Q: What does rVV10 give for trigonal TlSiTe3 in P-31m?
A: The elastic constant C33 is 40.30 GPa, the elastic constant C44 is 5.75 GPa and the Poisson's ratio (Hill average) is 0.357.

Q: What does GGA-PBEsol give for Mg2SeTe in P4/mmm?
A: The elastic constant C33 is 112.0 GPa, the elastic constant C44 is 34.37 GPa, the Poisson's ratio (Hill average) is 0.229, the longitudinal speed of sound in a polycrystal is 4.798 km/s, the transverse speed of sound in a polycrystal is 2.846 km/s and the elastic Debye temperature is 329.4 K.

Task: estimate the GGA-PBEsol result for hexagonal Hf4AuGaN2 in P-6m2.
Answer: elastic constant C33 305.8 GPa, elastic constant C44 102.6 GPa, Poisson's ratio (Hill average) 0.272, longitudinal speed of sound in a polycrystal 4.752 km/s, transverse speed of sound in a polycrystal 2.661 km/s and elastic Debye temperature 354.8 K

Q: What does GGA-PBEsol give for trigonal GaBP2 in P3m1?
A: The elastic constant C33 is 310.8 GPa, the elastic constant C44 is 66.23 GPa, the Poisson's ratio (Hill average) is 0.207, the Vickers hardness (empirical estimate) is 12.32 GPa, the longitudinal speed of sound in a polycrystal is 7.618 km/s and the transverse speed of sound in a polycrystal is 4.633 km/s.